Q: What does PBEsol give for Hf3Zr5Al4 [Cm, no. 8]?
A: The volume is 20.2 Å^3/atom.